The (11-20) surface of MgSnN2 (space group R3m) (6.8 Å film) was studied in PBEsol, where its average nearest-neighbor distance equals 2.004 angstrom, its extent of the slab's atomic coordinates along the surface normal equals 5.311 angstrom and its shortest nearest-neighbor distance equals 1.935 angstrom.
Within r2SCAN, a ThRh₂(101̄0) slab (space group P6₃/mmc) (16.2 Å slab) is found to have an average nearest-neighbor distance of 2.708 angstrom, an extent of the slab's atomic coordinates along the surface normal of 14.82 angstrom and a shortest nearest-neighbor distance of 2.494 angstrom.
a half-Heusler LiCdAs(110) slab (space group F4̄3m) (11.2 Å slab) was studied in PBE, where its average nearest-neighbor distance equals 2.705 angstrom, its extent of the slab's atomic coordinates along the surface normal equals 9.318 angstrom and its shortest nearest-neighbor distance equals 2.670 angstrom.
Within PBEsol, a WMoB₂(100) slab (space group I4̄m2) (4.7 Å slab) is found to have an average nearest-neighbor distance of 2.027 angstrom, an extent of the slab's atomic coordinates along the surface normal of 3.074 angstrom and a shortest nearest-neighbor distance of 1.782 angstrom.
The (11-20) surface of Cs2O (space group R-3m) (10.7 Å film) was studied in PBE, where its average nearest-neighbor distance equals 2.720 angstrom, its extent of the slab's atomic coordinates along the surface normal equals 8.874 angstrom and its shortest nearest-neighbor distance equals 2.600 angstrom.
a bcc Nb(110) slab (7.0 Å slab) was studied in PBE, where its average nearest-neighbor distance equals 2.813 angstrom, its extent of the slab's atomic coordinates along the surface normal equals 4.550 angstrom and its shortest nearest-neighbor distance equals 2.813 angstrom.
Within PBEsol, a WMo₂(001) slab (space group Fmmm) (13.3 Å slab) is found to have an average nearest-neighbor distance of 2.667 angstrom, an extent of the slab's atomic coordinates along the surface normal of 10.93 angstrom and a shortest nearest-neighbor distance of 2.643 angstrom.
A (100)-oriented slab of HfWNi₄ (film thickness ca. 8 Å, Miller indices {001} in the underlying tetragonal lattice, Co substitution at the outermost Ni positions) was studied in PBEsol, where its average nearest-neighbor distance equals 2.487 angstrom, its geometric thickness (center to center of the outermost atoms) equals 6.338 angstrom and its distance from a substituted site to the nearest host atom in the film equals 2.410 angstrom.